amorphous In-Ga-Zn oxide (In:Ga:Zn = 3:1:1), O atom (bonded to 2 In and 1 Ga at 1.86 to 2.24 Å), defect-free, quenched sample 6 / r2SCAN meta-GGA (remark: such values missed their lab check; a learned potential made the glass) / quadrupole coupling C_Q of ¹⁷O: 2.56 MHz / field-gradient asymmetry η: 0.76
ZnO (No. 186), WZ, [0001] compression, other σij = 0 / r2SCAN meta-GGA / volume change (at 10% compressive strain): -3.3 % / volume change (at 12% compressive strain): -3.9 %
antipolar orthorhombic (Pbca) ZrO2 with N on 1.56% of the anion sites and F on 1.56% of the anion sites, Zr32O62NF supercell, cell shape and volume relaxed to zero stress / DFT (PBEsol) (remark: not checked against measurements) / shortest edge of the pseudocubic cell: 5.028 Å / middle edge of the pseudocubic cell: 5.080 Å / longest edge of the pseudocubic cell: 5.248 Å
amorphous In-Ga mixed oxide with a molar In-to-Ga ratio of 2:1, In atom (bonded to 6 O at 2.15 to 2.41 Å), non-defective cell, melt-quench realization 8 / HSE06 on r2SCAN geometries (remark: such values missed their lab check, which had only other elements; a learned potential made the glass) / quadrupole coupling C_Q of ¹¹⁵In: -153 MHz
interstitial-type H defect near the boundary of non-crystalline La2O3 on non-crystalline SiO2, charge-dependent bonding (+1: 1 La + 1 O, -1: 4 La), 2.8 Å within a-La2O3 from interface 1 / r2SCAN meta-GGA (remark: one site in one model; not converged with the cell's size; its depth differs with its charge; the same calculation in HSE06 missed its lab check) / transition level above valence band of amorphous La2O3 (+1/-1): 2.42 eV
the reaction COH* → CO* + H* on Al/Cu-terminated η2-CuAl(001) (axes b < c < a) / harmonic transition-state theory on r2SCAN+rVV10//rev-vdW-DF2 (remark: the same calculation in rev-vdW-DF2 missed its lab check on barriers) / log10 of the forward rate constant in s⁻¹ (200 °C): 5.2 / log10 of the forward rate constant in s⁻¹ (300 °C): 6.6 / log10 of the forward rate constant in s⁻¹ (400 °C): 7.5 / log10 of the backward rate constant in s⁻¹ (300 °C, per site at unit coverages): -2.5
clean diamond(100)-(2×1) surface with symmetric dimers, B atom (in BCl2; bonded to 2 Cl, and to C of the surface) of reacted BCl3 (split into BCl2 (on C) and Cl (on C)), adsorbed at a surface density of 0.99 × 10¹⁴ per cm² / PBEsol ΔSCF on r2SCAN+rVV10 geometries (remark: its lab check passed, but had no case like this; other products may be lower; less sure, as electrons probably drifted into a level that the hole pulls down) / core-level B 1s binding energy (from the vacuum level of the adsorbate-free surface, calibrated to one measured line): 197.49 eV
polar orthorhombic (Pca21) Hf0.5Zr0.5O2 with Sc on 12.5% of the cation sites and W on 6.25% of the cation sites, mechanically free, single Hf13Zr13Sc4W2O64 SQS, monodomain, long axis as 1, polarization as 3, sign of P taken from the fluorite reference / HSE06 hybrid DFT (remark: not checked against measurements) / piezoelectric constant e33: -1.71 C/m² / piezoelectric constant e31: -2.84 C/m² / piezoelectric constant e32: -1.86 C/m² / piezoelectric constant e15: -0.54 C/m² / piezoelectric constant e24: 0.42 C/m²
O vacancy with added 2 H near the interface of amorphous SiO2 on amorphous InGaZnO4 (model 2), at a depth of 3.2 Å in amorphous InGaZnO4 from interface 1 / HSE06 hybrid DFT (remark: one site in one model; the defect moves or rebonds away from this site; a lower state of another sort isn't counted; an unsure charge correction; a lower structure may be missing; the passivant doesn't stay bonded at the defect; not checked against measurements) / passivation reaction energy (negative if exothermic) exchanging atoms with H2 molecules (Fermi level at mid-gap of amorphous InGaZnO4): -3.30 eV
unsupported (010) nanosheet comprising 6 cationic layers of orthorhombic Pca21-HfO2, polar axis ∥ c, double-sided NH3 adsorption at 2 per 26 Å² per face / HSE06 on r2SCAN+rVV10 geometries (remark: not checked against measurements; sensitive to the arrangement of H; the k-mesh can miss a band edge) / electron affinity (from the bulk band edge, mean of both faces): -0.99 eV
amorphous In-Ga mixed oxide with a molar In-to-Ga ratio of 1:2, O atom (bonded to 3 Ga; 2.89 Å from the defect) at an O vacancy holding one H (charge -1; as H on metal; the missing O was bonded to 3 Ga; nearest metals Ga at 1.9 Å, Ga at 2.1 Å, Ga at 2.4 Å, Ga at 2.7 Å and Ga at 3.4 Å) / HSE06 on r2SCAN geometries (remark: such values missed their lab check; a learned potential made the glass; it may ionize in a larger cell; metals trap two of the electrons, and in HSE06 such forms are almost never as stable as charge +1) / quadrupole coupling C_Q of ¹⁷O: 5.75 MHz
B3-type Al0.67Sc0.33N with cation-site occupancies of 4.17% Ca and 4.17% Hf, relaxed lattice parameters and positions (zero stress), one Al28Sc16Hf2Ca2N48 SQS, no configurational averaging / r2SCAN+rVV10 / mean Bader charge of Al: 2.48 e / mean Bader charge of Sc: 1.86 e / mean Bader charge of Ca: 1.42 e / mean Bader charge of Hf: 2.29 e / mean Bader charge of N: -2.22 e